## L12 Pt3Mn (Pm-3m), (111) surface, 9.1 Å film
PBE results
work function: 5.19 eV

## (100)-oriented VNbO4 surface (Imm2), 3.9 Å slab
PBEsol results
remark: doubtful
work function: 4.09 eV

## (010)-oriented Co4HfZrSi4 surface (C2/m), 7.4 Å slab
r2SCAN results
work function: 4.58 eV

## epsilon-Ti2N (P42/mnm), (001) surface, 7.5 Å film
LDA results
work function: 3.15 eV